| Compound | Method | Remark | Thermochemical threshold energy at 0 K [eV] |
|---|---|---|---|
| the gas-phase dissociative ionization e⁻ + GeBr3I → GeBr2I⁺ + Br + 2 e⁻ | PBE0-D3(BJ)//ωB97X-D3(BJ) | not checked against measurements | 10.92 |
| the gas-phase dissociative electron attachment e⁻ + MoMeCl4 → MoMeCl3⁻ + Cl | ωB97M-V//ωB97X-D3(BJ) | not checked against measurements | -0.44 |